Computed values

| formula | symmetry | theory | remark | energy of mixing from CrPdNi4 and CrPdFe4 in the F-43m structure [meV/atom] |
|---|---|---|---|---|
| CrPdFeNi3 | R3m, rhombohedral | AM05 | not the ground state; doubtful: it includes the strain energy of another functional's geometry | -26.95 |